Within r2SCAN, ordered RhSn0.75Ge0.25 (Pm) is found to have a bulk modulus of 137 GPa.